Calculated properties

With SevenNet-0 (machine-learned potential), we obtain for PbMn2SeTe2 in P3m1 (remark: not the ground state) a VRH shear modulus G of 6.98 GPa, a VRH-averaged elastic modulus E of 19.70 GPa, an elastic stiffness constant C11 of 49.77 GPa, an elastic stiffness constant C12 of 28.85 GPa, an elastic stiffness constant C13 of 27.92 GPa and an elastic stiffness constant C33 of 62.24 GPa.

With DFT-r2SCAN, we obtain for PdSrPO6 in P312 a VRH shear modulus G of 55.66 GPa, a VRH-averaged elastic modulus E of 145.1 GPa, an elastic stiffness constant C11 of 261.9 GPa, an elastic stiffness constant C12 of 122.0 GPa, an elastic stiffness constant C13 of 66.14 GPa and an elastic stiffness constant C33 of 146.1 GPa.

With SevenNet-0 (machine-learned potential), we obtain for Cu2TiN2 in P-3m1 a VRH shear modulus G of 50.78 GPa, a VRH-averaged elastic modulus E of 137.3 GPa, an elastic stiffness constant C11 of 262.2 GPa, an elastic stiffness constant C12 of 147.7 GPa, an elastic stiffness constant C13 of 110.2 GPa and an elastic stiffness constant C33 of 178.4 GPa.

With MACE-MPA-0 (machine-learned potential), we obtain for ordered Ta0.5Nb0.5Pd2 in Cmmm a VRH shear modulus G of 52.80 GPa, a VRH-averaged elastic modulus E of 146.0 GPa, a polycrystalline Poisson's ratio ν (Hill average) of 0.383, a polycrystalline P-wave velocity of 4.840 km/s, a polycrystalline shear wave velocity of 2.109 km/s and a Debye temperature from elastic constants of 279.6 K.

Calculations on Co5Ir2 in R-3m with PET-OMat-S (machine-learned potential) yield a VRH shear modulus G of 118.1 GPa, a VRH-averaged elastic modulus E of 299.6 GPa, an elastic stiffness constant C11 of 426.7 GPa, an elastic stiffness constant C12 of 138.7 GPa, an elastic stiffness constant C13 of 106.0 GPa and an elastic stiffness constant C33 of 387.9 GPa.

With MACE-MPA-0 (machine-learned potential), we obtain for CrMo2WC4 in Imm2 (67% unlike-species pairs, Imm2 ordering) a VRH shear modulus G of 171.1 GPa, a VRH-averaged elastic modulus E of 444.5 GPa, an ω_max(Γ) of the simulation cell of 605.5 cm⁻¹, a ΔE relative to the Amm2 configuration of -0.898 meV per atom, a polycrystalline Poisson's ratio ν (Hill average) of 0.299 and a polycrystalline P-wave velocity of 7.729 km/s.

Calculations on LaMg4Ba3 in P4/mmm with PET-OMat-S (machine-learned potential) yield a VRH shear modulus G of 12.39 GPa, a VRH-averaged elastic modulus E of 30.02 GPa, an elastic stiffness constant C11 of 25.51 GPa, an elastic stiffness constant C12 of 13.04 GPa, an elastic stiffness constant C13 of 12.83 GPa and an elastic stiffness constant C33 of 27.85 GPa.

With MACE-MPA-0 (machine-learned potential), we obtain for RbCrS2O8 in P-3 a VRH shear modulus G of 25.20 GPa, a VRH-averaged elastic modulus E of 59.37 GPa, an elastic stiffness constant C11 of 83.83 GPa, an elastic stiffness constant C12 of 7.35 GPa, an elastic stiffness constant C13 of 15.22 GPa and an elastic stiffness constant C33 of 42.68 GPa.

With DFT-r2SCAN, we obtain for ordered MnSe0.2Te0.8 in I-4m2 (remark: not the ground state) a VRH shear modulus G of 12.87 GPa, a VRH-averaged elastic modulus E of 35.24 GPa, an elastic stiffness constant C11 of 65.94 GPa, an elastic stiffness constant C12 of 30.00 GPa, an elastic stiffness constant C13 of 39.62 GPa and an elastic stiffness constant C33 of 54.00 GPa.

Calculations on Zn5CdSe2Te4 in P3m1 with PET-MAD-S 1.6 (machine-learned potential) yield a VRH shear modulus G of 22.48 GPa, a VRH-averaged elastic modulus E of 58.38 GPa, an elastic stiffness constant C11 of 78.71 GPa, an elastic stiffness constant C12 of 33.73 GPa, an elastic stiffness constant C13 of 27.94 GPa and an elastic stiffness constant C33 of 98.96 GPa.

Calculations on FeCrB2 in Cmcm with PET-OMat-S (machine-learned potential) yield a VRH shear modulus G of 162.4 GPa, a VRH-averaged elastic modulus E of 397.3 GPa, an ω_max(Γ) of the simulation cell of 834.9 cm⁻¹, a polycrystalline Poisson's ratio ν (Hill average) of 0.223, a polycrystalline P-wave velocity of 8.394 km/s and a polycrystalline shear wave velocity of 5.012 km/s.

With SevenNet-0 (machine-learned potential), we obtain for CuInO in P21/m (remark: doubtful: it relaxed to a cell whose proportions differ from the given one's by over 8%) a VRH shear modulus G of 5.92 GPa, a VRH-averaged elastic modulus E of 17.00 GPa, a polycrystalline Poisson's ratio ν (Hill average) of 0.435, a polycrystalline P-wave velocity of 2.837 km/s, a polycrystalline shear wave velocity of 0.959 km/s and a Debye temperature from elastic constants of 127.0 K.